1. Hf2TaTiSi8 (Pm): PBEsol average nearest-neighbor distance around Ti (CN = 10) 2.676 Å, average nearest-neighbor distance around Ta (CN = 10) 2.727 Å
2. Ge2Si4Ta2Ti (C222): PBE average nearest-neighbor distance around Ti (CN = 10) 2.727 Å
3. HfSi4Ti (P21/m): PBEsol average nearest-neighbor distance around Ti (CN = 10) 2.689 Å
4. Ge4HfSi4TiZr2 (C2): r2SCAN average nearest-neighbor distance around Ti (CN = 10) 2.809 Å, average nearest-neighbor distance around Hf (CN = 10) 2.859 Å